Simulation summary

TaHf$_{2}$N$_{2}$ [R$\bar{3}$m]
functional: GGA-PBEsol
volume: 13 Å³/atom

NiSrGe$_{2}$ [R$\bar{3}$m]
functional: r²SCAN
energy of formation: -0.5 eV/atom

RbK2TlBr4 [P2/m], on the lattice of RbK2TlCl4
functional: HSE
computed smallest direct gap: 4.644 eV

GaCuPdIr [F$\bar{4}$3m], at a pressure of 2.5 GPa
functional: HSE12s
computed band gap: 0.0 eV

BaMoO4 [I41/amd]
functional: r²SCAN+rVV10
energy of formation: -2.7 eV/atom
experiment: BaMoO4 (I41/a): formation enthalpy = -1548 kJ/mol, or -2.674 eV/atom

Sc$_{5}$YN$_{4}$ [C2/m]
functional: r²SCAN
energy of formation: -1.7 eV/atom

WSTe [R3m]
functional: rev-vdW-DF2
volume: 21 Å³/atom

ZnBeGe$_{2}$N$_{4}$ [I$\bar{4}$], at a pressure of 3 GPa
functional: r²SCAN
remark: without LO-TO splitting
top optical phonon: 777 cm-1